r²SCAN+rVV10 and r²SCAN gives SrTeS3 in Pna21 a single-crystal elastic constant C44 of 8.6 GPa, a single-crystal elastic constant C55 of 14.2 GPa and a single-crystal elastic constant C66 of 22.9 GPa. DFT-r2SCAN predicts that Ag2BeSnS4 in I-42m has a single-crystal elastic constant C11 of 80.0 GPa, a single-crystal elastic constant C12 of 59.5 GPa, a single-crystal elastic constant C13 of 55.4 GPa, a single-crystal elastic constant C33 of 102 GPa, a single-crystal elastic constant C44 of 25.7 GPa and a single-crystal elastic constant C66 of 38.9 GPa.